## orthorhombic titanium zirconium oxide (TiZr$_{2}$O$_{6}$) in Immm
MACE-MPA-0 (machine-learned potential) results
atomic volume: 11 A^3/atom

## orthorhombic Co-Ni-Cu-Al compound Co$_{3}$Ni$_{2}$Cu$_{3}$Al$_{8}$ in Pmm2, at 5 gigapascals
SevenNet-0 (machine-learned potential) results
atomic volume: 12 A^3/atom

## orthorhombic zirconium nickel silicide (ZrNiSi$_{2}$) in Pmn2$_{1}$
PBE results
atomic volume: 15 A^3/atom

## Co4Pd3Ni in Amm2, -2% biaxial strain in the (001) plane
EAM (force field) results
atomic volume: 13 A^3/atom

## monoclinic ordered ZnSe$_{0.5}$Te$_{0.5}$ in P2, (100) plane strained biaxially by +2.4%
PBEsol results
atomic volume: 23 A^3/atom

## orthorhombic Ru-Pt compound Ru$_{3}$Pt in Pmm2
PET-OMAD-S (machine-learned potential) results
atomic volume: 14 A^3/atom

## hexagonal lead germanide (PbGe$_{3}$) in P6$_{3}$mc
PBEsol results
atomic volume: 27 A^3/atom

## tetragonal ordered HgTe$_{0.5}$S$_{0.5}$ in P4/mmm
MACE-MPA-0 (machine-learned potential) results
remark: doubtful: it relaxed to a cell whose proportions differ from the given one's by over 8%
atomic volume: 25 A^3/atom